| formula | space group | case | method | remark | result |
|---|---|---|---|---|---|
| single palladium atom on free-standing graphene with a V2(555-777) defect | - | adsorbed state, relaxed | r2SCAN+rVV10 | - | Bader charge of Pd 0.26 e; shortest Pd–C distance d_min 2.06 Å |
| clean (111) surface of palladium | - | surface Pd atom (bonded to 9 Pd; level with the surface's top heavy atom; one of 16 alike) | r2SCAN on r2SCAN+rVV10 geometries | - | Pd Bader charge (ground state) -0.04 e; QTAIM charge of Pd in the presence of the core hole, including the hole's charge 0.15 e |
| NiAl | Pm-3m | Pd migration by the vacancy mechanism, on Ni's site, paired with a vacancy of Ni | r²SCAN | - | Bader charge of Pd in the lowest-energy configuration -2.57 e; μ(Pd) in the lowest-energy state 0.0 μB; relaxation volume in the lowest-energy state 2.7 Å3; d_min(Pd-Al) in the lowest-energy configuration 2.53 Å; d_min(Pd-Ni) in the lowest-energy configuration 2.84 Å |
| Pd on free-standing pristine 1L 1H-WSe2 under +2% biaxial strain (tensile) | - | adsorbed state, relaxed | r2SCAN+rVV10 | - | Bader charge of Pd 0.04 e; Hirshfeld magnetic moment of Pd 0.00 μB; N↑ − N↓ 0 μB; shortest Pd–Se distance d_min 2.43 Å; shortest Pd–W distance d_min 2.84 Å |
| ruthenium monoaluminide | Pm-3m, no. 221 | substitutional Pd on the Al sublattice at an anti-phase boundary on (112), 1/2[11-1] shift, after a sideways translation away from the ideal geometry | r²SCAN | - | palladium Bader net charge at the nearest site to the fault plane -1.03 e; dNN(Pd), site closest to fault plane 2.498 Å; Bader charge on Pd in the bulk-like region far from the fault -0.31 e; nearest-neighbor distance of Pd far from the fault 2.602 Å; relaxation volume Ω_rel in the bulk-like region distant from the fault 2.7 Å3 |
| Pd atom inserted into amorphous Ru50Ta50 | - | initially placed in the largest voids and relaxed, averaged over sites | r²SCAN | a learned potential made the glass | atoms-in-molecules (AIM) charge on Pd at the saddle of the easiest diffusion jump -0.83 e; volume enclosed by the zero-flux surfaces around Pd at the lowest-barrier hop's saddle point 17.4 Å3; on-site magnetic moment of palladium at the saddle point of the lowest-activation-energy hop 0.0 μB; shortest interatomic distance to Pd at the saddle point of the minimum-barrier jump 2.49 Å |
| single Pd atom on freestanding pristine monolayer ZrS2 in the 1T phase | - | adsorbed state, relaxed | r2SCAN+rVV10 | - | Bader charge of Pd 0.05 e; Hirshfeld magnetic moment of Pd 0.00 μB; N↑ − N↓ 0 μB; shortest Pd–S distance d_min 2.35 Å; shortest Pd–Zr distance d_min 2.92 Å |